First-principles data

1. orthorhombic Sr2CuS2O in Immm: MACE-MPA-0 (machine-learned potential) mean atomic volume 20.7 Å³ per atom